Computed values

Formula & Space group & System & Theory & Result \\
\hline
ordered Ca2ZnSb0.5As0.5Bi & Cm, No. 8 & - & PET-OMAD-S (machine-learned potential) & GH 25.42 GPa; Young's modulus (Voigt–Reuss–Hill average) 62.98 GPa; polycrystalline Poisson's ratio ν (Hill average) 0.239; aggregate compressional wave velocity VP 3.623 km s⁻¹; isotropic aggregate VS 2.122 km s⁻¹; Debye temperature from elastic constants 234.5 K \\
Cr3Mo2WB6 & C2, No. 5 & - & r2SCAN & formation enthalpy -0.42 eV per atom \\
Ba2InSbO6 & Fm-3m & - & PBEsol & theoretical min. direct gap 0.936 eV \\
Ti4ZrC4 & I4/m, No. 87 & - & OFR2 & density of states N(E) averaged over approximately EF ± 0.2 eV 0.291 states/eV per atom \\
ordered Hf0.5Zr0.5O2 & P-4m2, No. 115 & strained +3% in shear between [001] and [110] & SCAN0 & theoretical VBM–CBM gap 7.11 eV \\
CsAgH4N2 & Pm & - & PBEsol & theoretical min. direct gap 1.662 eV \\
Al5NP4 & Imm2, No. 44 & - & PET-MAD-S 1.6 (machine-learned potential) & bulk modulus K 95 GPa \\
CuGaW2O6 & R3 & +1.6% biaxial strain in the (0001) plane & r2SCAN & atomic volume 10.6 A^3/atom \\